Computed values

compound	symmetry	case	functional	remark	result
Hg2Cd3Te5	R3m	+2% biaxial strain in the (11-20) plane	PBEsol	-	strain energy per atom 5.336 meV/atom; average in-plane normal stress (+ tensile, − compressive) 1.308 GPa
Cd$_{2}$Ga$_{2}$O$_{5}$	R3m	-	LDA	-	computed bandgap energy 0.00 eV
Zr$_{4}$MoN$_{5}$	R$\bar{3}$m	-	PBEsol	-	D(E) averaged from about 0.2 eV below to about 0.2 eV above E$_{F}$ 0.443 states/eV per atom
C8H18N4O6	P21/c	at 2 GPa	HSE06+D3(BJ)	-	computed minimum direct energy gap 5.069 eV
Co$_{2}$NiAl$_{4}$	R$\bar{3}$m	-	MACE-MPA-0 (machine-learned potential)	-	atomic volume 12.9 Å^3/atom
RhNi$_{2}$Cu$_{2}$Al$_{5}$	P4mm	biaxially strained by -1% in the (001) plane	HSE06	-	D(E) averaged from about 0.2 eV below to about 0.2 eV above E$_{F}$ 0.216 states/eV per atom
LiEuBi	P63/mmc	on the lattice of LiBaBi	PBEsol	doubtful	D(E) averaged from about 0.2 eV below to about 0.2 eV above E$_{F}$ 1.411 states/eV per atom
ZrZnPbAl	Pmmm	-1.6% biaxial strain in the (001) plane	GAM	-	D(E) averaged from about 0.2 eV below to about 0.2 eV above E$_{F}$ 0.433 states/eV per atom; strain energy per atom 4.997 meV/atom; average in-plane normal stress (+ tensile, − compressive) -2.490 GPa